formula & space group & case & functional & result \\
\hline
cubic Laves phase MgCu2 & - & under 20 GPa & RPBE & frequency of the lowest Γ-point optical mode (negative values denote imaginary frequencies) 115.6 cm^-1 \\
tetragonal CoAgZn2 & P4/mmm & -0.5% (001) biaxial strain & PET-MAD-S 1.6 (machine-learned potential) & frequency of the lowest Γ-point optical mode (negative values denote imaginary frequencies) 90.18 cm^-1 \\
Cs2Sn2Cl3Br3 & Pmm2 & - & PET-MAD-S 1.6+D3(BJ) (machine-learned potential) & frequency of the lowest Γ-point optical mode (negative values denote imaginary frequencies) -85.48 cm^-1 \\
trigonal WMoN2 & P-3m1 & - & GGA-PBEsol & frequency of the lowest Γ-point optical mode (negative values denote imaginary frequencies) 141.7 cm^-1 \\
tetragonal KCuTiN2 & P-4m2 & -0.5% (001) biaxial strain & PET-OMAD-S (machine-learned potential) & frequency of the lowest Γ-point optical mode (negative values denote imaginary frequencies) 86.24 cm^-1 \\
tetragonal YScN2 & P4/mmm & - & DFT-LDA & frequency of the lowest Γ-point optical mode (negative values denote imaginary frequencies) -138.2 cm^-1 \\
SnGeO2 & P4/nmm & +1.5% biaxial strain in the (001) plane & DFT-LDA & frequency of the lowest Γ-point optical mode (negative values denote imaginary frequencies) -42.35 cm^-1 \\
tetragonal stannous fluoride & - & +1% (001) biaxial strain & GGA-PBEsol & frequency of the lowest Γ-point optical mode (negative values denote imaginary frequencies) 41.94 cm^-1; mean high-frequency relative permittivity 3.629; polarization-averaged long-wavelength refractive index 1.905; optical birefringence (extraordinary minus ordinary) 0.005 \\